{"formula": "HfO2", "sg": "Pca21", "case": "Al on Hf's site next to F on O's site, charge -1, spin 1/2, on the O site with 3 Hf at a mean 2.10 Å, about C1 symmetry, nucleus: Hf with 6 O at 2.05 to 2.38 Å and 1 F at 2.47 Å, with the most spin", "xc": "DD-PBE0 on HSE06 geometries", "remark": "hardly checked against measurements for such a metal; this charge is never the stable one; the electron may be partly the host's own; the orbital term is left out, and may be large; the isotropic part lacks core polarization", "isotropic hyperfine coupling constant of ¹⁷⁷Hf [MHz]": 17.4, "¹⁷⁷Hf anisotropic hyperfine parameter b (A∥ = a + 2b) [MHz]": 6.71}
{"formula": "ordered Hf0.5Zr0.5O2", "sg": "Pc", "case": "C_O–Y_Zr pair, polar orthorhombic phase, Hf and Zr in alternate (001) planes, charge 0, spin 1/2, on the O site with 2 Hf and 1 Zr at a mean 2.11 Å, about C1 symmetry, nucleus: Hf with 6 O at 2.05 to 2.24 Å and 1 C at 2.17 Å, 2.17 Å from the atom with the most spin", "xc": "HSE06 hybrid DFT", "remark": "this charge is never the stable one; the isotropic part lacks core polarization", "isotropic hyperfine coupling constant of ¹⁷⁷Hf [MHz]": -14.2, "¹⁷⁷Hf anisotropic hyperfine parameter b (A∥ = a + 2b) [MHz]": -0.62}